α-cristobalite SiO2(101) with 4.9 NH2 per nm², band of the scissor of NH2 bonded to Si (7 modes per cell) at the reacting site before the step N-H* + HfCl4 → N-HfCl3* + HCl, 1.6 nm² cell
functional: rev-vdW-DF2
remark: such values missed their lab check in r2SCAN+rVV10; one of several forms of this termination
mean harmonic wavenumber weighted by IR intensity: 1537 1/cm